[r²SCAN] a Σ13(510) grain boundary in Cu with its roomy atom taken out and S for its tight atom: E_seg per defect = -0.441 eV, excess volume per unit grain boundary area = 1.13 Å, area-specific resistance (ASR) = 0.5324 fΩ m²
[LDA (VASP, on a learned potential's structure, grain ang: 15, relaxed ang: 10)] N-decorated Σ3(112) GB in Mo (interstitial position 1): E_seg per defect = -1.67 eV, grain boundary formation energy = -1.62 J/m²
[PET-MAD (a learned potential)] (10-13) grain boundary in Ru with S for its roomy atom and O for its tight atom, in a 2-fold cell: E_seg per defect = 0.0210 eV, excess volume per unit grain boundary area = 0.778 Å
[r²SCAN] B-decorated Σ3(112) GB in Rh (interstitial position 1): E_seg per defect = -0.892 eV, grain boundary formation energy = 0.137 J/m², excess volume per unit grain boundary area = 0.425 Å